First-principles data

We ran r²SCAN on Rh2CaO4 (Pnma) and found that its E_f is -1.7 eV atom⁻¹.

We ran r²SCAN on ZrSc2C2 (R-3m) and found that its E_f is -0.7 eV atom⁻¹.

We ran r2SCAN+rVV10 on HgZn2Te2S (Cmc21) and found that its E_f is -0.5 eV atom⁻¹.

When AsTeSe2 (P1) is calculated with r2SCAN+rVV10, the E_f is 0.0 eV atom⁻¹.

When cementite-type Cr3C is calculated with GGA-PBEsol, the E_f is -0.1 eV atom⁻¹.

When costibite CoSbS is calculated with r2SCAN+rVV10, the E_f is -0.4 eV atom⁻¹.

When Au7Sr20TlO32 (I-42m) is calculated with r2SCANh, the E_f is -2.2 eV atom⁻¹.

We ran r2SCAN+rVV10 on MoSr4O6 (R-3c) and found that its E_f is -2.8 eV atom⁻¹.

When CoSbTe (P2/m) is calculated with r2SCAN+rVV10, the E_f is -0.2 eV atom⁻¹.

When TaSb3O8 (Pc) is calculated with r2SCAN+rVV10, the E_f is -2.0 eV atom⁻¹.

When MoSb2 (C2/m) is calculated with r²SCAN, the E_f is 0.0 eV atom⁻¹.

We ran r²SCAN on Bi2RhNi (P-3m1) and found that its E_f is -0.1 eV atom⁻¹.